[r2SCAN meta-GGA] Ca3Ag3In (space group C2/m, #12): formation energy from the elements = -0.33 eV atom⁻¹
[r2SCAN+U] NaNpSn2Cl8 (space group P-1): formation energy from the elements = -1.68 eV atom⁻¹
[r2SCAN meta-GGA] RhSe (space group R3m, #160): modulus of rigidity = 52.2 GPa, E-modulus = 138 GPa, Poisson ratio (ν) = 0.32, density ρ = 8.43 g/cc, bulk modulus (K) = 126 GPa, universal elastic anisotropy (AU) = 0.32
[r2SCAN meta-GGA] PrNiGe2 (space group Cmcm, #63): imaginary part of the interband dielectric function at 0.5 eV = 44, imaginary part of the interband dielectric function at 0.75 eV = 25, imaginary part of the interband dielectric function at 1 eV = 19, imaginary part of the interband dielectric function at 1.25 eV = 20, imaginary part of the interband dielectric function at 1.5 eV = 20, imaginary part of the interband dielectric function at 2 eV = 16
[r2SCAN meta-GGA] Sc4MnRu5 (space group P4/mmm): elastic stiffness C11 = 273 GPa, elastic stiffness C12 = 98.9 GPa, elastic stiffness C13 = 100 GPa, elastic stiffness C33 = 280 GPa, elastic stiffness C44 = 63.3 GPa, elastic stiffness C66 = 61.1 GPa
[r2SCAN+rVV10] Rb2AgAuBr6 (space group I4/mmm, #139): theoretical bandgap = 0.30 eV
[r2SCAN meta-GGA] PbY2Si2S8 (space group Cc, #9): Pb 6s orbital occupancy per atom = 2.0, band center ε_6s − E_VBM of occupied Pb states = -6.70 eV, Pb 6p orbital occupancy per atom = 1.4, Y 4d orbital occupancy per atom = 1.6, Si 3p orbital occupancy per atom = 2.2, S 3p orbital occupancy per atom = 4.7
[r2SCAN meta-GGA] Zr4CoAu (space group P4/mcc, #124): net spin moment = 0.00 μ_B/atom